Calculated properties

1. Sr6CdSn(BO3)6 in R-3: r2SCAN meta-GGA c_V(298 K) 0.491 J g⁻¹ K⁻¹
2. TlAg2AsS4 in I222: r2SCAN meta-GGA c_V(298 K) 0.298 J g⁻¹ K⁻¹
3. lanthanum silver oxysulfide (LaAgOS) in P4/nmm: r2SCAN meta-GGA c_V(298 K) 0.308 J g⁻¹ K⁻¹
4. C5H6O4 in P-1: r2SCAN+rVV10 c_V(298 K) 1.13 J g⁻¹ K⁻¹